B at the Σ5 (310)[001] symmetric tilt grain boundary in bcc Mo, with 1.27 solute atoms per square nanometre by PBEsol (remark: the same calculation in r2SCAN missed its lab check) => strongest-binding-site segregation energy, relative to the most stable site in bulk Mo (negative if bound) -3.42 eV